| Crystal | Space group | System | Functional | Remark | Result | lab value |
|---|---|---|---|---|---|---|
| TiSi$_2$O$_6$ | C222 | In-for-Ti substitution, site fraction 1/4 | PBE | - | total magnetic moment per cell 1 Bohr magnetons; maximum spin magnetic moment on a single atom 0.111 Bohr magnetons | - |
| MgHgSi$_2$S$_6$ | R3 | - | MACE-MPA-0 (machine-learned potential) | - | formation energy -0.52 eV/atom | - |
| AgMg$_3$(0001) surface | P6$_3$/mmc | 9.7 Å thick film | SevenNet-l3i5 (machine-learned potential) | - | specific surface energy 0.50 J/m² | - |
| ordered Zr$_{0.4}$Ti$_{0.6}$ | Cm | neutral Zr antisite on the Ti site (site 4 of 6), periodic cell with 30 atoms | r²SCAN+rVV10 | - | average DOS within approximately ±0.4 eV of the Fermi level 1.083 states/eV per atom | - |
| Pt2Mo-type VNi$_2$(010) surface | Immm | 3.6 Å thick film | PBEsol | doubtful: it includes the strain energy of another functional's geometry | specific surface energy 3.51 J/m² | - |
| ordered In$_{0.2}$Ga$_{0.8}$As(100) surface | I$\bar{4}$ | 9.1 Å thick film | HSE06 | - | theoretical lowest direct band-gap energy E$_{dir}$ 1.451 eV | In0.2Ga0.8As (alloy, F-43m): band gap 1.13 eV (film, 300 K, direct; epitaxial single crystal on (100) GaAs, n = 1e17-1e18 cm-3, electroreflectance) |
| Hf$_4$N$_3$ | I4/mmm | - | MACE-MPA-0 (machine-learned potential) | - | volume 13.3 Å³ per atom | - |
| epsilon-Ag$_3$Sn(100) surface | Pmmn | 9.8 Å thick film | PBE+D3 | doubtful: it includes the strain energy of another functional's geometry | specific surface energy 1.01 J/m² | - |
| Ge2NI | Pmn21 | sheet, 1 layer | LDA | - | EA 4.53 eV | - |
| Si$_6$CN$_7$ | P3 | distant dopant pair | PW91 | doubtful: the moment doesn't fit the electron count, so bands are partly filled on this k-mesh | theoretical largest spacing between adjacent energy levels near the Fermi level 2.804 eV; theoretical ε(lowest unoccupied) − ε(highest occupied) 0.000 eV | - |
| Na$_2$SrV$_4$O$_{12}$ | P4/nbm | - | HSEsol | - | theoretical energy band gap 4.43 eV | - |
| Ga$_2$AlPSb$_2$ | P3m1 | - | PBEsol | - | lowest optical phonon frequency at Γ (imaginary shown as negative) 41.49 cm^-1 | - |